ScPdCuSn in F-43m, (110) surface plane, 9.1 Å film by HSE06 (remark: doubtful: it includes the strain energy of another functional's geometry) -> surface energy 1.30 J/m^2
KBH4 in P42/nmc, (001) surface plane, 16.3 Å film by MACE-MPA-0 (machine-learned potential) -> surface energy 0.20 J/m^2
TaNb4Mn5 in P4/mmm, (101) surface plane, 8.9 Å film by r²SCAN+SOC (remark: doubtful: it includes the strain energy of another functional's geometry) -> surface energy 3.45 J/m^2
Zr3Ir2RhAl3 in P-62m, (10-10) surface plane, 18.3 Å film by r²SCAN -> surface energy 2.20 J/m^2
Y2Ti2O5S2 in I4/mmm, (101) surface plane, 3.7 Å film by PBEsol -> surface energy 0.77 J/m^2
Au2AgCuIn in R3m, (11-20) surface plane, 8.9 Å film by PBEsol -> surface energy 0.76 J/m^2
Rh2NiAl in Fm-3m, (110) surface plane, 6.2 Å film by PBEsol -> surface energy 2.22 J/m^2
NaReF6 in Fm-3m, (001) surface, 4.2 Å film by SevenNet-0 (machine-learned potential) -> surface energy 0.14 J/m^2
LaPtGe3 in P2/m, (100) surface plane, 8.5 Å film by PBEsol -> surface energy 1.20 J/m^2
SrCu3 in P63/mmc, (11-20) surface, 10.4 Å film by PBEsol -> surface energy 1.11 J/m^2
Ba4PdAu in C2/c, (001) surface plane, 6.4 Å film by HSE06 (remark: doubtful: it includes the strain energy of another functional's geometry) -> surface energy 0.30 J/m^2
CoNiCu3 in R3m, (11-20) surface, 7.4 Å film by MACE-MPA-0 (machine-learned potential) -> surface energy 1.90 J/m^2